a slab model of the tetragonal HfO₂ (100) surface (P42/nmc, free-standing, 8 cation layers) (indexed on a 3.6 × 3.6 × 5.2 Å cell, with 2 H2O taken up on each face per 37 Å² cell) was studied in r2SCAN+rVV10 (remark: not checked against measurements), where its layer-averaged cation Bader charge (cation layer 1 from the surface, mean of top and bottom) equals 2.64 e, its layer-averaged cation Bader charge (cation layer 2 from the surface, mean of top and bottom) equals 2.67 e, its layer-averaged cation Bader charge (cation layer 3 from the surface, mean of top and bottom) equals 2.67 e and its layer-averaged cation Bader charge (cation layer 4 from the surface, mean of top and bottom) equals 2.67 e.
Within r2SCAN+rVV10, a free-standing (100) film of 4 cation layers cut from non-polar orthorhombic (Pbcn) Hf0.5Zr0.5O2 (indexed on a 4.9 × 5.7 × 5.2 Å cell, Hf and Zr in alternate planes, bare) (remark: not checked against measurements) is found to have a layer-averaged cation Bader charge (cation layer 1 from the surface, mean of top and bottom) of 2.56 e and a layer-averaged cation Bader charge (cation layer 2 from the surface, mean of top and bottom) of 2.68 e.